First-principles data

Task: estimate the r2SCAN result for Mg4Pd4Y3 (Immm, No. 71).
Answer: stiffness matrix element C44 16.0 GPa, stiffness matrix element C55 20.3 GPa and stiffness matrix element C66 43.7 GPa